First-principles data

near-interface V_O–H complex for SiO2 on Si0.75Ge0.25(001) pseudomorphically strained to Si, 0.4 Å into the a-SiO2 from interface 1 | TASK (remark: one site in one model; its depth differs with its charge; the same calculation in HSE06 missed its lab check) | transition level above valence band of Si0.75Ge0.25 (+1/0) 0.11 eV